DFT results

When Ag$_{2}$PdAu$_{9}$ (space group C2/m) is calculated with optB86b-vdW (remark: doubtful: it includes the strain energy of another functional's geometry), the E$_{form}$ is -0.05 eV/atom.
We ran GGA-PBEsol on Pd$_{2}$Pt$_{7}$AuAg (space group Cm) ((010) in-plane biaxial strain of +1%, no out-of-plane cell relaxation) and found that its mean density of states in a window of roughly ±0.4 eV centred on E$_{F}$ is 1.322 states/eV per atom, its strain energy is 4.659 meV per atom and its average in-plane stress (tensile positive) is 4.686 GPa.
We ran HSE on NaGaCr$_{2}$O$_{8}$ (space group C2/m) and found that its cell parameter a is 8.575 Å, its length of lattice vector b is 5.447 Å, its c lattice constant is 6.951 Å, its calculated density is 3.321 g/cm³, its average nearest-neighbor distance is 1.719 Å and its angle β between the conventional lattice vectors a and c is 89.90 deg.
When α-KrF2 (space group I4/mmm) is calculated with r²SCAN+rVV10 (remark: doubtful), the hole conductivity effective mass (directional harmonic mean) is 2.849 mₑ.